Calculated properties

Q: What does rev-vdW-DF2 give for HCOOH on Mo(110) with 2.7 preadsorbed CH2CHCH2 per nm² (cell cross-section 1.12 nm^2)?
A: The ΔΦ_ads is -0.14 eV.

Q: What does ωB97X-D3(BJ) give for gaseous BCl2(hmds) (name: (bis(trimethylsilyl)amino)dichloroborane)?
A: The zero-point energy correction is 6.505 eV.

Task: estimate the PBEsol on HSE06 geometries result for an Y-on-Zr substitution in HfZrO4 (hafnium zirconate) (Pc) (spin-1/2 center of approximate C1 symmetry in the 0 charge state, polar o-phase, Hf and Zr ordered on alternate (001) planes) (remark: a lower, rearranged state exists).
Answer: total spin population on the Hf atoms -0.02 electrons, total spin population on the O atoms 1.03 electrons, total spin population on the Y atoms 0.00 electrons and total spin population on the Zr atoms -0.01 electrons

Q: What does DFT (r2SCAN) give for an O atom (bonded to 2 Ga at 1.79 to 1.80 Å) in amorphous In-Ga-O with In:Ga = 1:5 (melt-quench model no. 3, without defects) (remark: such values missed their lab check; a learned potential made the glass)?
A: The electric quadrupole coupling constant C_Q of the O-17 nucleus is -6.95 MHz and the ηQ is 0.22.

Q: What does DFT (r2SCAN) give for a Nb-on-B substitution in monoclinic Al7BN8 (Cm) (atomically ordered alloy)?
A: The nearest-neighbor Nb-N distance (charge state -1) is 2.16 Å and the distance of the Nb atom from the lattice site, charge -1 is 0.34 Å.

Q: What does rev-vdW-DF2 give for the reaction Ir(EtCp)(chd)* → Ir(cyclo[CH2CHCHCHCHCH])(EtCp)* + H* on Ir(211) precovered with 1.6 (EtCp) per nm² (1.82 nm² cell, chd: 1,3-cyclohexadiene)?
A: The r(C···H) of the scissile bond in the transition structure is 1.36 Å, the modulus of the imaginary harmonic frequency of the transition structure on a rigid slab is 315 cm-1, the net Bader charge on the adsorbate in the activated complex is -0.36 e and the zero-point vibrational energy correction to the forward reaction barrier is -0.14 eV.

Q: What does ωB97M-V//ωB97X-D3(BJ) give for the gas-phase dissociative electron attachment e⁻ + SeMe(NHtBu) → Se(NHtBu)⁻ + CH3 (remark: not checked against measurements)?
A: The thermodynamic threshold (T = 0 K) is 0.90 eV.

Task: estimate the LAK on r²SCAN geometries result for a Zn atom (bonded to 4 O; 3.79 Å from the defect) at an O vacancy (charge 0; the missing O was bonded to 2 In and 2 Ga; nearest metals Ga at 1.7 Å, In at 1.9 Å, Ga at 2.6 Å, In at 2.7 Å and Ga at 3.6 Å) in amorphous multicomponent oxide with In, Ga and Zn cations in a mole ratio of 2:3:1 (remark: such values missed their lab check; a learned potential made the glass).
Answer: ⁶⁷Zn C_Q 21.5 MHz